Calculated properties

an O vacancy near the interface of Al2O3 on cation-terminated In0.5Ga0.5As(001), 2.0 Å into the amorphous Al2O3 from interface 1, the upper cation-terminated (001) face of In0.5Ga0.5As against Al2O3, total charge +2, reaction: H in the O vacancy + H on a nearby anion → the vacancy + H2; HISS (remark: one path at one site in one model; not checked against measurements); forward barrier: 1.72 eV; reverse barrier: 0.96 eV; reaction energy (final less initial state): 0.75 eV